Computed values

When substitutional Mn on the As site in CdAs2 (I4122, No. 98) (1 in 16) is calculated with r²SCAN, the substitutional energy is 1.9 eV.
When substitutional Hf on the Ti site in Ti3Si (Pm-3n, No. 223) (1 in 24) is calculated with rVV10 (remark: doubtful: it includes the strain energy of another functional's geometry), the substitutional energy is 0.4 eV.
When substitutional Se on the N site in NbCrN (P4/nmm, No. 129) (1 in 8) is calculated with PET-OMAD-S (machine-learned potential), the substitutional energy is 3.8 eV.
We ran HSE on Sn substituting for Si (9-fold site) in ScRuSi (P-62m) (1 in 9) and found that its substitutional energy is 1.2 eV.
We ran r²SCAN on substitutional Be on the Pb site (site 2 of 2) in Pb3O4 (Pbam, No. 55) (1 in 12) and found that its substitutional energy is -1.7 eV.
When Sb substituting for Ni in HfNi2Si2 (I4/mmm) (1 in 10) is calculated with MS0 (remark: doubtful: it includes the strain energy of another functional's geometry), the substitutional energy is 4.1 eV.
We ran GGA-PBEsol on substitutional Au on the Cd site (site 2 of 3) in ordered Mg0.125Cd0.875O (P3m1, No. 156) (1 in 21) and found that its substitutional energy is 3.2 eV.
When substitutional Lu on the Sn site in MnSn2 (I4/mcm, No. 140) (1 in 16) is calculated with r²SCAN+rVV10 (remark: doubtful), the substitutional energy is -1.1 eV.
We ran r²SCAN on substitutional Br on the Se site in W3Se2Te4 (P-6m2, No. 187) (1 in 8) (remark: doubtful: it includes the strain energy of another functional's geometry) and found that its substitutional energy is 1.3 eV.
When Sb substituting for Sn in Co4Ga3Sn (R-3m) (1 in 4) is calculated with GGA-PBEsol, the substitutional energy is 0.3 eV.
When Al substituting for Ga in Ti3Ga (Pm-3n) (1 in 8) is calculated with HSE, the substitutional energy is 0.4 eV.
When substitutional Ga on the Si site in MgCu2SiTe4 (I-42m, No. 121) (1 in 4) is calculated with MACE-MPA-0 (machine-learned potential), the substitutional energy is -0.6 eV.
We ran r²SCAN on In substituting for Y (site 3 of 3) in Y5ScN6 (C2/m) (1 in 15) and found that its substitutional energy is 4.1 eV.
When substitutional As on the S site (site 4 of 4) in TaWS4 (R3m, No. 160) (1 in 16) is calculated with mBEEF (remark: doubtful: it includes the strain energy of another functional's geometry), the substitutional energy is 2.3 eV.
We ran r²SCAN on substitutional Hg on the Zn site in wurtzite-stannite Cu2ZnSnS4 (1 in 4) and found that its substitutional energy is 1.6 eV.
When In substituting for Cd (next to 2 S and 2 Se) in Cd5ZnS4Se2 (Pmm2) (1 in 20) is calculated with GGA-PBEsol, the substitutional energy is 0.7 eV.
We ran PET-MAD-S 1.6 (machine-learned potential) on substitutional Bi on the Zr site (site 1 of 2) in Zr4SnS8 (R-3m, No. 166) (1 in 8) and found that its substitutional energy is 3.9 eV.
When substitutional N on the C site (next to 6 Hf) in Hf2Ta4C5 (C2/m, No. 12) (1 in 15) is calculated with r²SCAN+rVV10 (remark: doubtful: it includes the strain energy of another functional's geometry), the substitutional energy is -1.7 eV.
When substitutional P on the Si site (site 1 of 5) in Ge8Si5C3 (Cm, No. 8) (1 in 15) is calculated with PET-OMat-S (machine-learned potential), the substitutional energy is 0.0 eV.
We ran rev-vdW-DF2 on substitutional In on the Sn site (next to 2 Ge and 2 Si) in SnGe4Si (P1, No. 1) (1 in 4) (remark: doubtful: it includes the strain energy of another functional's geometry) and found that its substitutional energy is 0.4 eV.
When Ag substituting for Mn in Mn3Al9Si (P63/mmc) (1 in 6) is calculated with MS0, the substitutional energy is 1.6 eV.
When substitutional Ti on the Co site in B20 CoSi (P213, No. 198) (1 in 16) is calculated with OFR2 (remark: doubtful), the substitutional energy is 1.8 eV.
When substitutional Pb on the Ge site in Cr3Ge (Pm-3n, No. 223) (1 in 8) is calculated with r²SCAN, the substitutional energy is 3.4 eV.
When substitutional In on the Ga site (site 4 of 7) in ordered Ga0.875Al0.125P0.25As0.75 (R3m, No. 160) (1 in 21) is calculated with HSE (remark: doubtful: it includes the strain energy of another functional's geometry), the substitutional energy is 0.3 eV.
We ran HSE on substitutional Ga on the Pt site in MgScPtCu (F-43m, No. 216) (1 in 8) (remark: doubtful) and found that its substitutional energy is 1.3 eV.
When substitutional Sb on the Sn site in ordered Sn0.25Ge0.75Se0.75Te0.25 (R3m, No. 160) (1 in 4) is calculated with r²SCAN+SOC (remark: doubtful: it includes the strain energy of another functional's geometry), the substitutional energy is 1.2 eV.
When Y substituting for Zr (6-fold site) in Zr3AlC2 MAX phase (P63/mmc) (1 in 18) is calculated with r²SCAN+SOC, the substitutional energy is 1.5 eV.
We ran HSE on substitutional P on the O site (next to 2 Al) in Sr3Al2O6 (I4/mmm, No. 139) (1 in 24) and found that its substitutional energy is 7.7 eV.
We ran r²SCAN on substitutional F on the N site in pyrite-type PdN2 (1 in 32) (remark: doubtful) and found that its substitutional energy is -0.3 eV.
We ran r²SCAN+SOC on substitutional Si on the Ga site in Pt2Ga2Al (P-3m1, No. 164) (1 in 18) (remark: doubtful: it includes the strain energy of another functional's geometry) and found that its substitutional energy is 0.4 eV.
We ran PET-MAD-S 1.6 (machine-learned potential) on substitutional Sn on the Tl site in Fr2AgTlI6 (Fm-3m, No. 225) (1 in 4) and found that its substitutional energy is -0.1 eV.
We ran GGA-PBEsol on substitutional Mn on the Fe site in Nb2V3Fe (R-3m, No. 166) (1 in 4) and found that its substitutional energy is -0.1 eV.